## CaLaZn (I4mm), (100) surface, 9.0 Å film
WC results
remark: doubtful: it includes the strain energy of another functional's geometry
E_surf: 1.11 J/m^2

## orthorhombic ScHfZr₂Ti₄ (Amm2, #38)
PBEsol results
electronic density of states near the Fermi level (within about 0.4 eV): 1.168 states/eV per atom
enthalpy of mixing ΔH_mix from the Amm2 end members ScHfZr₆ and ScHfTi₆: 14.25 meV per atom

## monoclinic In₅GaSb₆ (C2, #5), (1 0 0)-oriented surface, 13.7 Å thin film
r2SCAN+D4 results
E_surf: 0.53 J/m^2

## tetragonal MoRh₄Pt₄ (I4/mmm, #139), (1 1 0)-oriented surface, 11.5 Å thin film
r2SCAN results
work function: 5.13 eV

## monoclinic V₄Fe₃CoPt₂Ni₆ (C2, #5)
PBEsol results
average distance from Fe to its 12 nearest neighbors: 2.533 Å
average distance from Co to its 12 nearest neighbors: 2.528 Å

## MgCu2GeTe4 (I-42m)
rev-vdW-DF2 results
remark: doubtful: it includes the strain energy of another functional's geometry
E_f: -0.25 eV/atom

## Y2CN2O2 (P-3m1), (11-20) surface, 7.4 Å film
HSE12 results
remark: doubtful: it includes the strain energy of another functional's geometry
E_surf: 1.03 J/m^2

## orthorhombic TiW₂NbO₈ (Cmmm, #65)
PBEsol results
electronic density of states near the Fermi level (within about 0.4 eV): 0.410 states/eV per atom
GH: 114.5 GPa
isotropic Young's modulus in the Voigt–Reuss–Hill (VRH) scheme: 301.4 GPa
Poisson's ratio (Hill): 0.316
isotropic aggregate VP: 7.303 km/s
transverse wave speed cT in a polycrystalline solid: 3.789 km/s